Within CCSD(T) with measured sublimation enthalpies, the reaction of Ni(CH2CHCH2)2 gas with 3 N2H4 gas to form solid nickel, 6 HCN(g) and 8 H2(g) is found to have a 298 K reaction enthalpy of 3.35 eV.
Within CCSD(T) with measured sublimation enthalpies, WOCl4(g) + 2 Al(CH3)3(g) -> W(s) + 2 Al(CH3)Cl2(g) + CO(g) + 3 CH4(g) is found to have a 298 K reaction enthalpy of -4.16 eV.
the reaction Ru(acac)2(CO)2(g) + Al(CH3)3(g) → RuAl(s) + 9/4 CHCCCH(g) + 6 CO(g) + 37/4 H2(g) (acac: acetylacetonate) was studied in ωB97M(2) with measured sublimation enthalpies and rev-vdW-DF2's formation energy of the solid (remark: the same calculation in ωB97M-V missed its lab check), where its 298 K reaction enthalpy equals 15.43 eV.